* amorphous phase of In-Ga-Zn-O with 1:1:4 cation stoichiometry, Zn atom (with a share of the trapped electrons; neighbours O at 2.03, 2.14, 2.21 and 2.49 Å; nearest metal Zn at 2.58 Å; 1.62 Å from the defect) at an O vacancy (charge 0; the missing O was bonded to 3 Zn; nearest metals Zn at 1.6 Å, Zn at 1.7 Å, Zn at 2.1 Å, Zn at 3.0 Å and Zn at 3.0 Å): HSE06 ΔSCF on r2SCAN geometries (remark: not checked against measurements; a learned potential made the glass) XPS chemical shift ΔE_b of the Zn 2p level relative to its mean in the defect-free film -0.19 eV
* bare Si0.5Ge0.5(100), with buckled dimers (p(2×2)), surface Ge atom (bonded to 3 Si, and to Pt of the adsorbate; 0.6 Å below the adsorbate-free surface's top heavy atom) beside reacted Pt(MeCp)Me3 (split into C8H13Pt (on Ge and Si) and CH3 (on Si)), coverage 0.82 per nm²: r2SCAN+rVV10 (remark: one random arrangement of the alloy; other products may be lower) min. Ge-Si bond distance 2.41 Å, longest Ge–Si bond 2.44 Å, Ge(surface)-Pt(adsorbate) bond distance 2.41 Å
* amorphous phase of In-Ga-Zn-O with 2:3:1 cation stoichiometry, Ga atom (with a share of the trapped electrons; neighbours O at 1.84, 1.88 and 1.88 Å; nearest metal In at 2.51 Å; 3.6 Å from the defect) at interstitial H (charge -1; as a hydroxyl; nearest metals Zn at 2.3 Å, Zn at 2.4 Å, In at 2.6 Å, Ga at 2.6 Å and Ga at 2.7 Å): LAK ΔSCF on r2SCAN geometries (remark: not checked against measurements; a learned potential made the glass; metals trap two of the electrons, and in HSE06 such forms are almost never as stable as charge +1; includes a lasting rearrangement of the glass; without the cell's charged background, about 0.2 eV higher per unit of positive charge) XPS chemical shift ΔE_b of the Ga 2p level relative to its mean in the defect-free film -0.81 eV
* rutile SnO2 (space group P42/mnm), Al on Sn's site next to Zn on Sn's site, charge -2, spin 1/2, about Cs symmetry: DD-PBE0 on HSE06 geometries net spin magnetization summed over all Al sites -0.01 electrons, net spin magnetization summed over all O sites 1.02 electrons, net spin magnetization summed over all Sn sites -0.01 electrons, net spin magnetization summed over all Zn sites 0.00 electrons